Simulation summary

rock-salt TiN in Fm-3m, +0.5% biaxial strain in the (001) plane; DFT-PBEsol; intrinsic resistivity at 300 K: 14.8 μΩ-cm [experimental value: unstrained TiN (fcc, Fm-3m): resistivity = 21.7 μΩ cm (293 K)]
LuSc2Sn3O6 in C2/m; DFT-PBEsol; formation enthalpy: -2.51 eV per atom
YCo2Si2 in I4/mmm, on the lattice of YAu2Si2; DFT-PBEsol; mean ρ_0 × λ over crystal directions: 12.24 10⁻¹⁶ Ω m²; bulk resistivity × MFP, basal plane: 13.12 10⁻¹⁶ Ω m²; out-of-plane (c-axis) ρλ product: 10.78 10⁻¹⁶ Ω m²
Y₂CaTe₃ in P3̄m1; DFT (r2SCAN); formation enthalpy: -1.67 eV per atom
KLi5Bi2 in P3m1; SG4; c44: 6.62 GPa; isotropic Poisson ratio (VRH): 0.224; longitudinal acoustic velocity (polycrystalline average): 2.918 km/s; v_t (polycrystal): 1.740 km/s; elastic Debye temperature θ_D: 194.9 K
MgB in R-3m; DFT (r2SCAN) (remark: without LO-TO splitting); ω_max(Γ): 637 cm⁻¹
ordered Hf₀.₂₅Ti₀.₇₅C in Pm3̄m; PET-OMat-S (machine-learned potential) (remark: without LO-TO splitting); ω_max(Γ): 650 cm⁻¹
ordered Ga₀.₄Al₀.₆N in R3m, -1.2% biaxial strain in the (0001) plane; DFT (r2SCAN); E_strain: 5.172 meV/atom; average of the two in-plane principal stresses (tension taken as positive): -6.251 GPa
NiCrLa₂O₆ in R3̄; DFT-PBEsol; density of states N(E) averaged over approximately E_F ± 0.2 eV: 0.593 states/eV per atom; spin polarisation near the Fermi level: 99.98 %; isotropic shear modulus μ (Hill approximation): 59.20 GPa; aggregate Young's modulus Y (VRH): 160.5 GPa; c11: 270.9 GPa; c12: 160.0 GPa
ZnTiN2 in I-42d; PET-OMAD-S (machine-learned potential); c44: 73.79 GPa; isotropic Poisson ratio (VRH): 0.351; longitudinal acoustic velocity (polycrystalline average): 6.907 km/s; v_t (polycrystal): 3.312 km/s; elastic Debye temperature θ_D: 486.9 K
Ga₃Ag in P4/mmm; PBEsol+D3(BJ); computed band gap: 0.00 eV
Sc₃Rb₃TeSe₅ in Cm; DFT (r2SCAN); density: 4.406 g cm⁻³; nearest-neighbor distance averaged over all atoms: 2.893 Å; unit-cell edge length a: 7.056 Å; lattice parameter b: 12.22 Å; cell parameter along the c axis: 8.329 Å; ∠(a, c) of the conventional cell: 106.4 degrees
In₂HgZnF₁₀ in P1̄; hybrid DFT (HSE06) (remark: doubtful: the cell and its end members may not have kept one structure); mixing energy relative to ZnInF₅ and HgInF₅ in the C2/c structure: 10.03 meV/atom
GaLa₂Si₂Ge in P6̄m2; DFT-PBEsol; density of states N(E) averaged over approximately E_F ± 0.2 eV: 0.579 states/eV per atom; direction-averaged Drude plasma frequency: 4.489 eV; ω_p (basal plane): 4.840 eV; bare c-axis plasma frequency ω_p,c: 3.687 eV; mean ρ_0 × λ over crystal directions: 14.04 10⁻¹⁶ Ω m²; bulk resistivity × MFP, basal plane: 12.66 10⁻¹⁶ Ω m²
H6O2ICl in R3m; TM; m_e*: 0.39 m_0
Fe₆SiGe₂ in P6̄2m; DFT-PBEsol; v_t (polycrystal): 2.876 km/s; elastic Debye temperature θ_D: 423.7 K